{"compound": "4H-SiC", "space_group": "P6₃mc", "system": "Ru on the Si site (Ru_{Si}), 4H polytype, charge -1, spin 1/2, on the hexagonal site of Si, about Cs symmetry, nucleus: Si with 4 C at 1.85 to 1.90 Å, 3.09 Å from the atom with the most spin, mean of 2 alike", "method": "hybrid DFT (HSE06)", "remark": "the isotropic part lacks core polarization", "eigenvalue of A(²⁹Si) closest to zero [MHz]": -16.6, "²⁹Si A-tensor principal component of second-largest magnitude [MHz]": -17.5, "largest-magnitude principal value of the ²⁹Si hyperfine tensor [MHz]": -21.1}